First-principles data

crystal; space group; case; experimental value; method; result
Ru2TaTi; -; (110) thin film, approximately 9 Å thick, with Ni on the outermost Ru sites; -; DFT (r2SCAN); computed band-gap energy 0.0 eV
orthorhombic HfO2 (100) surface; Pca21, orthorhombic; t_film = 13.2 Å; HfO2 (phase not stated): electron affinity 2.5 eV; PW91; electron affinity χ 2.9 eV
hexagonal HfN4NbZr2 (11-20) surface; P-6m2, hexagonal; t_film = 6.2 Å; -; DFT (PBEsol); D(E) averaged from about 0.2 eV below to about 0.2 eV above EF 0.543 states/eV per atom
trigonal Ge2Sc2Te5; P-3m1, trigonal; Sb at the Te position (next to 6 Ge), 1-in-20 replacement; -; rev-vdW-DF2; substitution energy E_sub 0.6 eV